cleavage of chlorine from surface-bound SiCl$_{2}$F, with SiClF and Cl both staying adsorbed, on Mo$_{3}$Si(110) terminated by silicon
functional: optB88-vdW//rev-vdW-DF2
remark: the same calculation in rev-vdW-DF2 missed its lab check
reaction barrier measured from the adsorbed reactant: 0.39 eV

elementary step Mo(OH)* + * → MoO* + H* on Mo(321)
functional: RPBE//rev-vdW-DF2
reaction barrier measured from the adsorbed reactant: 0.89 eV

the reaction AlCl3I* → AlCl2I* + Cl* on Al-terminated Al3Ta(110)
functional: optB88-vdW//rev-vdW-DF2
remark: the same calculation in rev-vdW-DF2 missed its lab check
reaction barrier measured from the adsorbed reactant: 0.72 eV

SiF$_{3}$CH$_{3}$(a) → SiF$_{2}$CH$_{3}$(a) + F(a) on the Si-terminated (112) face of the tetragonal polymorph of WSi$_{2}$
functional: RPBE//rev-vdW-DF2
remark: the reactant is unbound in this method, so this means little
reaction barrier measured from the adsorbed reactant: 1.29 eV

Ir(PF$_{3}$)$_{4}$* fragmentation step giving Ir(PF$_{3}$)$_{3}$* + PF$_{3}$* on an IrAl(110) slab with an Al/Ir mixed termination
functional: r2SCAN+rVV10//rev-vdW-DF2
remark: the same calculation in rev-vdW-DF2 missed its lab check; the saddle is mainly another motion than the bond's breaking
reaction barrier measured from the adsorbed reactant: 0.05 eV

elementary step CH$_{3}$C(C)CHC(CH$_{3}$)CHO* + * → CH$_{3}$C(C)CC(CH$_{3}$)CHO* + H* on Ru(10$\bar{1}$1)
functional: r2SCAN+rVV10//rev-vdW-DF2
remark: the same calculation in rev-vdW-DF2 missed its lab check
reaction barrier measured from the adsorbed reactant: 0.68 eV

reaction Al(iPr-amd)Cl2* → AlCl2* + iPr-amd* on Al-terminated θ-CuAl2(001), iPr-amd: N,N'-diisopropylacetamidinate
functional: optB88-vdW//rev-vdW-DF2
remark: the same calculation in rev-vdW-DF2 missed its lab check
reaction barrier measured from the adsorbed reactant: 0.85 eV
E$_{TS}$ relative to the gas-phase reactant: -0.52 eV

the reaction AlH(N(CH3)2)2* → Al(N(CH3)2)2* + H* on Al-terminated γ-TiAl(110)
functional: rev-vdW-DF2
remark: this method missed its lab check
reaction barrier measured from the adsorbed reactant: 0.24 eV
E$_{TS}$ relative to the gas-phase reactant: -2.62 eV